DFT results

Calculations on the O atom (of those within 4 Å) whose 1s level changes most at an O vacancy (charge +2) in non-crystalline Ga-Zn oxide of metal composition Ga:Zn = 1:2 with HSE06 on r2SCAN geometries (remark: such values missed their lab check; a learned potential made the glass; most sites include a lasting rearrangement of the glass) yield a ¹⁷O NMR quadrupolar coupling magnitude abs(C_Q), averaged over 7 sites of 3.64 MHz, a ¹⁷O C_Q magnitude (min of 7 sites) of 2.41 MHz, a greatest magnitude of C_Q = e²qQ/h for ¹⁷O among 7 sites of 5.47 MHz and a variability (1 SD) in the magnitude of the ¹⁷O QCC (C_Q) across 7 sites of 1.35 MHz.